Calculated properties

Q: What does r²SCAN+U give for FrFeMo₂O₈ (space group P3̄)?
A: The maximum local spin magnetic moment μ_spin within a sphere is 4.05 μB.

Q: What does DFT (r2SCAN) give for Ag3ScF7 (space group Cm)?
A: The average QTAIM charge of Ag is 0.98 e, the average QTAIM charge of Sc is 2.25 e and the average QTAIM charge of F is -0.74 e.

Task: estimate the r²SCAN+U result for Li₄Cu₃AcF₁₂ (space group Im3̄).
Answer: saturation magnetization 0.11 T and spin polarisation at the Fermi level -100 %

Q: What does DFT (r2SCAN) give for CaNiIrP2 (space group I-4m2)?
A: The magnitude of CQ(Ni) is 12.5 MHz, the highest pure quadrupole resonance frequency of nickel is 6.26 MHz, the principal EFG component Vzz at the P site is 4.59 ×10²¹ V/m² and the ηQ(P) is 0.06.